DFT results

r2SCAN meta-GGA gives YGeBO5 (C2/c) a computed Eg (direct) of 5.30 eV.

HSE06 hybrid DFT gives CsMgP (P4/nmm) a computed Eg (direct) of 2.08 eV and a bandgap calculated with spin–orbit coupling (SOC) of 2.02 eV.

Experimentally, Mg3Sb2 (P-3m1) has a band gap of 0.82 eV (α, 298 K) and a density of 4.088 g/cm³ (298 K). r2SCANh predicts that magnesium antimonide (P-3m1) has a computed Eg (direct) of 2.16 eV, a bandgap calculated with spin–orbit coupling (SOC) of 0.83 eV, a calculated density of 4.03 g/cc and an energy above the convex hull of competing phases of 21 meV per atom.

r2SCAN meta-GGA gives Ba3MgSi2O8 (C2/c) (non-spin-polarized) a computed Eg (direct) of 5.61 eV.